Calculated properties

r²SCAN run on monoclinic NiCo3Cr12Nb4Ta4 (C2/m, #12) (remark: doubtful) finished: energy of mixing from TaNbCr3Co and TaNbCr3Ni in the P2/m structure = -0.124 meV/atom